| Compound | Case | Method | Remark | Bader charge per atom in the first layer [e] | d-band centre of the outermost atomic layer, referenced to the Fermi energy [eV] |
|---|---|---|---|---|---|
| pseudomorphic Mo on clean cubic TaN(100) | film thickness 1 ML | r2SCAN+rVV10 | depends on the slab's thickness, as the crystal is unstable; includes a change of the substrate itself; a soft, vacancy-free slab, unlike the real crystal | 0.07 | 0.03 |